{"compound": "the aqueous cleavage of the Ge-Ge bond of GeH2(OH)-GeH3 (a cluster model of germanium) by F⁻", "system": "3 further explicit waters, etchant at 1 mol/L, an alternative to the lowest path found, associative path", "method": "ωB97M-V/C-PCM//B3LYP-D4", "remark": "this method missed its lab check; rough, as a constrained structure stands in for a saddle; ωB97M-V's barriers for Ge and SiGe are far above those from measured etch rates", "activation free energy at 25 °C (largest rise from the reactants or any earlier minimum) [kJ mol⁻¹]": 111.8}
{"compound": "the aqueous cleavage of the Ge-H bond of GeH(GeH3)2-H (a cluster model of germanium) by HF2⁻ with NH4⁺", "system": "3 further explicit waters, etchant at 1 mol/L, its parts already together, direct path with no adduct", "method": "ωB97M-V/C-PCM//B3LYP-D4", "remark": "this method missed its lab check; ωB97M-V's barriers for Ge and SiGe are far above those from measured etch rates", "activation free energy at 25 °C (largest rise from the reactants or any earlier minimum) [kJ mol⁻¹]": 146.0, "per-bond log10 TST rate (rate in s⁻¹) for 1 M preassociated etchant at T = 25 °C": -12.8}
{"compound": "Si–N bond cleavage by aqueous OH⁻ in the silicon nitride cluster model Si(NH2)3-NHSi(NH2)3", "system": "microsolvated by 3 extra waters, 1 mol/L etchant, associative route", "method": "ωB97M-V/C-PCM//B3LYP-D4", "remark": "this method missed its lab check; ωB97M-V's Si-N barriers are far below those from measured etch rates", "activation free energy at 25 °C (largest rise from the reactants or any earlier minimum) [kJ mol⁻¹]": 87.5, "log10 of the reaction rate per bond in 1/s from the Eyring equation at 25 °C with 1 M etchant": -2.5}
{"compound": "the aqueous cleavage of the Ge-H bond of GeH3-H by HF", "system": "3 further explicit waters, etchant at 1 mol/L, direct path with no adduct", "method": "LC-ωPBE-D3(BJ)/SMD//B3LYP-D4", "remark": "this method missed its lab check; ωB97M-V's barriers for Ge and SiGe are far above those from measured etch rates", "activation free energy at 25 °C (largest rise from the reactants or any earlier minimum) [kJ mol⁻¹]": 144.8, "log10 of the reaction rate per bond in 1/s from the Eyring equation at 25 °C with 1 M etchant": -12.6}
{"compound": "aqueous oxidation of the Si-Si bond of SiF-Si at a corner of a ten-atom cage cut from silicon and capped with H, as on a (111) face (a cluster model of silicon) by HO2⁻", "system": "with 3 more explicit water molecules and 1 mol dm⁻³ etchant, oxidation in more than one step, not the most favourable route found", "method": "r2SCAN-D4/SMD//B3LYP-D4", "remark": "this method missed its lab check", "activation free energy at 25 °C (largest rise from the reactants or any earlier minimum) [kJ mol⁻¹]": 61.3}
{"compound": "aqueous Sn(OH)2F-OSn(OH)3 + OH⁻ reaction (Sn–O cleavage, SnO2 cluster model)", "system": "3 extra explicit H2O, [etchant] = 1 M, hydrolysis pathway", "method": "PBE0-D3(BJ)/SMD//B3LYP-D4", "remark": "this method missed its lab check; the metal has fewer neighbors than in many solids, so may react far more easily than its film; the metal may hold too few waters; ωB97M-V's barriers on metals are below measured ones; forms with a further bridge, which can be much lower, were left out", "activation free energy at 25 °C (largest rise from the reactants or any earlier minimum) [kJ mol⁻¹]": 42.2, "log10 of the reaction rate per bond in 1/s from the Eyring equation at 25 °C with 1 M etchant": 5.4}
{"compound": "H3PO4-induced splitting of the Si–N bond in a water-solvated silicon nitride cluster (Si(OH)3-NH2)", "system": "microsolvated by 3 extra waters, 1 mol/L etchant, associative route", "method": "ωB97M-V/C-PCM//B3LYP-D4", "remark": "this method missed its lab check; ωB97M-V's Si-N barriers are far below those from measured etch rates", "activation free energy at 25 °C (largest rise from the reactants or any earlier minimum) [kJ mol⁻¹]": 20.9, "log10 of the reaction rate per bond in 1/s from the Eyring equation at 25 °C with 1 M etchant": 9.1}
{"compound": "aqueous cleavage of the Si-N bond of Si(NHSiH3)2(OH)-NHSiH3 (a cluster model of silicon nitride) by NH2OH (by its O)", "system": "microsolvated by 3 extra waters, 1 mol/L etchant, associative route", "method": "r2SCAN-D4/SMD//B3LYP-D4", "remark": "this method missed its lab check; ωB97M-V's Si-N barriers are far below those from measured etch rates", "activation free energy at 25 °C (largest rise from the reactants or any earlier minimum) [kJ mol⁻¹]": 52.2, "log10 of the reaction rate per bond in 1/s from the Eyring equation at 25 °C with 1 M etchant": 3.7}
{"compound": "aqueous hydrolysis of the Si-N bond of Si(OH)3-NHSiH3 (Si3N4 cluster model) assisted by ethylenediamine (EDA)", "system": "microsolvated by 3 extra waters, 1 mol/L etchant, associative route", "method": "ωB97M-V/SMD//B3LYP-D4", "remark": "this method missed its lab check; ωB97M-V's Si-N barriers are far below those from measured etch rates", "activation free energy at 25 °C (largest rise from the reactants or any earlier minimum) [kJ mol⁻¹]": 68.1, "log10 of the reaction rate per bond in 1/s from the Eyring equation at 25 °C with 1 M etchant": 0.9, "per-bond log_10(k_TST/L mol⁻¹ s⁻¹) at 25 °C in the dilute limit": 0.9}
{"compound": "the aqueous cleavage of the Si-Sn bond of Si(OH)3-SnH3 (a cluster model of SiGeSn) by water", "system": "3 further explicit waters, in pure water, an alternative to the lowest path found, associative path", "method": "ωB97M-V/SMD//B3LYP-D4", "remark": "this method missed its lab check", "activation free energy at 25 °C (largest rise from the reactants or any earlier minimum) [kJ mol⁻¹]": 60.1}
{"compound": "the aqueous cleavage of the Ge-H bond of GeH3-H by OH⁻", "system": "3 further explicit waters, etchant at 1 mol/L, an alternative to the lowest path found, direct path with no adduct", "method": "ωB97M-V/SMD//B3LYP-D4", "remark": "this method missed its lab check; ωB97M-V's barriers for Ge and SiGe are far above those from measured etch rates", "activation free energy at 25 °C (largest rise from the reactants or any earlier minimum) [kJ mol⁻¹]": 134.8}
{"compound": "Ta–O bond cleavage in TaO(OH)2-OTaO(OH)2 (a cluster model of Ta2O5) by Cl⁻ in aqueous solution", "system": "3 additional explicit H₂O, etchant at 1 mol L⁻¹, path starting with binding of the new group at the metal center", "method": "ωB97M-V/C-PCM//B3LYP-D4", "remark": "this method missed its lab check; the metal has fewer neighbors than in many solids, so may react far more easily than its film; the metal may hold too few waters; ωB97M-V's barriers on metals are below measured ones; forms with a further bridge, which can be much lower, were left out", "ΔG‡ at 25 °C (maximum rise in G from the reactants or any prior on- or off-path minimum) [kJ mol⁻¹]": 76.4, "log10 of the reaction rate per bond in 1/s from the Eyring equation at 25 °C with 1 M etchant": -0.6}